Calculated properties

Within a calculation of effective masses (r2SCAN on HSE06's structure, without spin-orbit coupling), BaSrBiTaO6 [P21] is found to have an energy separation between the VBM and the opposite-spin valence band edge of 0.00 eV. YZnAsO [P4/nmm, no. 129] was studied in a calculation of effective masses (r2SCAN on HSE06's structure, without spin-orbit coupling), where its energy separation between the VBM and the opposite-spin valence band edge equals 0.00 eV and its mean m* of the heavier charge carrier (r²SCAN) equals 0.88 mₑ. Within a calculation of effective masses (r2SCAN on HSE06's structure, without spin-orbit coupling), Al3PS3 [Pmm2] is found to have an energy separation between the VBM and the opposite-spin valence band edge of 0.00 eV. K2NaAlH6 [Fm-3m, no. 225] was studied in a calculation of effective masses (r2SCAN on HSE06's structure, without spin-orbit coupling), where its energy separation between the VBM and the opposite-spin valence band edge equals 0.00 eV and its mean m* of the heavier charge carrier (r²SCAN) equals 1.08 mₑ. SrCaO2 [R-3m, no. 166] was studied in a calculation of effective masses (r2SCAN on HSE06's structure, without spin-orbit coupling), where its energy separation between the VBM and the opposite-spin valence band edge equals 0.00 eV. Within a calculation of effective masses (r2SCAN on HSE06's structure, without spin-orbit coupling), NaYO2 [P63/mmc, no. 194] is found to have an energy separation between the VBM and the opposite-spin valence band edge of 0.00 eV. ZnHfSe3 [Cmc21] was studied in a calculation of effective masses (r2SCAN on HSE06+D3's structure, without spin-orbit coupling), where its energy separation between the VBM and the opposite-spin valence band edge equals 0.00 eV. Within a calculation of effective masses (r2SCAN on HSE06's structure, without spin-orbit coupling), Mg6SbPN2 [P4/mmm] is found to have an energy separation between the VBM and the opposite-spin valence band edge of 0.00 eV and a mean m* of the heavier charge carrier (r²SCAN) of 0.29 mₑ. fergusonite YNbO4 [C2/c] was studied in a calculation of effective masses (r2SCAN on HSE06's structure, without spin-orbit coupling), where its energy separation between the VBM and the opposite-spin valence band edge equals 0.00 eV. Within a calculation of effective masses (r2SCAN on HSE06's structure, without spin-orbit coupling), CuGa4As3S2 [I-4m2] is found to have an energy separation between the VBM and the opposite-spin valence band edge of 0.00 eV and a mean m* of the heavier charge carrier (r²SCAN) of 0.86 mₑ. Within a calculation of effective masses (r2SCAN on HSE06's structure, without spin-orbit coupling), wurtzite CdO [P63mc] is found to have an energy separation between the VBM and the opposite-spin valence band edge of 0.00 eV and a mean m* of the heavier charge carrier (r²SCAN) of 1.69 mₑ. Within a calculation of effective masses (r2SCAN on HSE06's structure, without spin-orbit coupling), CaTeO3 [Pnma, no. 62] is found to have an energy separation between the VBM and the opposite-spin valence band edge of 0.00 eV and a max(⟨me*⟩, ⟨mh*⟩) of 1.53 mₑ. Within a calculation of effective masses (r2SCAN on HSE06's structure, without spin-orbit coupling), Sr3SnSeS3 [Cm, no. 8] is found to have an energy separation between the VBM and the opposite-spin valence band edge of 0.00 eV and a mean m* of the heavier charge carrier (r²SCAN) of 0.24 mₑ. Within a calculation of effective masses (r2SCAN on HSE06's structure, without spin-orbit coupling), AgGaSeS [I212121, no. 24] is found to have an energy separation between the VBM and the opposite-spin valence band edge of 0.00 eV and a mean m* of the heavier charge carrier (r²SCAN) of 0.93 mₑ. Ca2ScAsS2 [I4/mmm] was studied in a calculation of effective masses (r2SCAN on HSE06's structure, without spin-orbit coupling), where its energy separation between the VBM and the opposite-spin valence band edge equals 0.00 eV and its mean m* of the heavier charge carrier (r²SCAN) equals 0.16 mₑ. Within a calculation of effective masses (r2SCAN on HSE06's structure, without spin-orbit coupling), Mg2ScSbO6 [R3, no. 146] is found to have an energy separation between the VBM and the opposite-spin valence band edge of 0.00 eV.